{"formula": "amorphous 1:4:1 indium-gallium-zinc oxide", "case": "O atom (bonded to 1 In and 2 Ga; 3.11 Å from the defect) at an O vacancy (charge 0; the missing O was bonded to 1 In and 2 Ga; nearest metals Ga at 1.3 Å, Ga at 1.7 Å, In at 2.5 Å, Ga at 3.1 Å and Ga at 3.4 Å)", "xc": "LAK on r2SCAN geometries", "remark": "such values missed their lab check; a learned potential made the glass", "¹⁷O quadrupole coupling constant (C_Q) [MHz]": 5.54}